First-principles data

Crystal & Space group & Case & Method & Result & experiment \\
\hline
Ti₂CuAuSi₂(111) surface & P-4m2 & - & r2SCAN & surface energy 1.36 J/m² & - \\
La4O4SeS2 & Amm2 & - & r2SCAN & mass density 5.60 g/cc; formation energy ΔEcp relative to the most competing phases 2 meV per atom; atomisation energy per atom 6.37 eV per atom & - \\
chalcopyrite copper aluminum disulfide & - & - & HSE06 & theoretical minimum direct band gap 3.15 eV; mass density 3.44 g/cc; formation energy ΔEcp relative to the most competing phases -89 meV per atom & band gap 3.6 eV (direct), density 3.47 g/cm³ (chalcopyrite) \\
HfZr3C4 & Pm-3m & - & r2SCAN & area-weighted mean surface energy from the Wulff construction 1.75 J/m²; percentage of total facet area from the dominant form in the equilibrium morphology 100 %; flatness of the minimum-surface-energy crystal shape 1; elongation of the equilibrium morphology 1; ECS sphericity 0.81; energy of formation for a particle 5 nanometres in size -0.810 eV per atom & - \\
MgBeTe₂ & I-42d & - & HSE06+D3 & theoretical bandgap energy 2.69 eV & - \\
YCd2Ga & Pmma & - & r2SCAN & mass density 7.01 g/cc; atomisation energy per atom 2.61 eV per atom; density of states at the Fermi level 0.45 per eV per atom & - \\
ErZnAl & P6₃mc & - & r2SCAN & mass density 7.21 g/cc; formation energy ΔEcp relative to the most competing phases -13 meV per atom; density of states at the Fermi level 0.16 per eV per atom & - \\
Li₂(NH₃)Te & P2₁/c & - & G0W0@r²SCAN & one-shot GW band gap 4.53 eV & - \\
BeTh₄Zr₂Cl₁₂ & P-1 & neutral missing chlorine atom (VCl), μ_Cl at the Cl-rich limit & r²SCAN+rVV10 & E_form 4.65 eV & - \\
Hf2ZrO6 & P21/c & (001) surface, against: InP & r2SCAN & VBM depth below vacuum (semi-local functional) 7.58 eV; semi-local DFT electron affinity (EA) 3.27 eV & - \\
LaBiAl₂O₆(01-15) surface & R3 & - & r2SCAN & surface energy 1.39 J/m² & - \\
silver sulfide & P2₁2₁2₁ & - & HSE06 & formation enthalpy -0.09 eV per atom & Ag2S (P21/c): formation enthalpy -7.6 kcal/mol (298 K) \\
BaAc4NiS4 & Pmmn & - & r2SCAN & cell volume per atom 28.8 Å^3/atom & - \\
Mg4B6O13 & I-43m & - & HSE06 & magnetization M 0.00 μ_B/atom & - \\
NaLaCo2O5 & P212121 & - & r²SCAN+U & magnetization M 0.00 μ_B/atom & - \\
NaSr₅Ca₂MnMo₇O₃₂ & P-4 & - & r²SCAN+rVV10 & cell volume per atom 13.8 Å^3/atom & - \\
BiZrTe2 & P21/m & - & r²SCAN+rVV10 & cell volume per atom 34.5 Å^3/atom & - \\
NaAgBeSiS₄ & Pc & - & HSE06 & theoretical bandgap energy 4.04 eV & - \\
NaSr₂IrO₆ & P2₁/c & - & r2SCAN & largest atomic magnetic moment 0.74 μB; saturation magnetization 0.00 T; FM stabilisation energy against the most favourable competing order -5 meV per magnetic atom & - \\
cubic RbCdF3 & Pm-3m & - & r2SCAN & theoretical bandgap energy 3.96 eV & - \\
ZnBeO2 & Pna21 & - & r²SCAN+U, scaled to measurement & r²SCAN+U emission energy Eem of Mn²⁺ 2.27 eV & - \\
Zr₁₄O₃N₁₃(001) surface & Pm & - & r2SCAN & surface energy 0.07 J/m² & - \\
CsHf₃Te₃ & P6₃/m & - & r²SCAN+rVV10 & formation enthalpy -0.74 eV per atom & - \\
Ta₂Os₅GeB₂ & P4/mbm & - & PBEsol & cell volume per atom 12.9 Å^3/atom & - \\